Simulation summary

Within r²SCAN, near-interfacial H_i defect in an a-Al2O3/a-SiO2 stack (0.3 Å into the amorphous SiO2 from interface 2, bonded to 1 O at charge +1, bonded to 1 Al at charge -1) (remark: one site in one model; shallow levels aren't counted; its depth differs with its charge) is found to have a preferred charge state for a Fermi level at the valence band top of amorphous Al2O3 of 1 e and a most stable charge state when E_F lies at the CBM of a-Al2O3 of -1 e.